r2SCAN+U predicts that NiMoO(PO4)2 (space group Pnma) has a formation energy of a surface O vacancy of 1.82 eV.